Computed values

Compound	Space group	Method	Incompressibility [GPa]	observed
chalcopyrite ZnSnP2	I-42d	r2SCAN0	78	bulk modulus 69.4 GPa (chalcopyrite, 298 K)